First-principles data

[PBEsol] PdTe2 [Pa-3], at 4 GPa (remark: doubtful: two programs disagree under PBEsol): n(193 nm) = 1.537
[PET-OMat-S (machine-learned potential)] monoclinic Ta₄Co₃Ir₃Al₆ [C2] (remark: without LO-TO splitting): highest-frequency Γ mode without LO–TO splitting = 383 cm^-1